Q: What does r2SCAN+rVV10 give for single cesium atom on free-standing monolayer 1H-MoS₂ with O in place of both S atoms of one column (TS for passing through the sheet)?
A: The distance of closest approach between Cs and S atoms is 3.09 Å and the distortion energy of the sheet is 8.82 eV.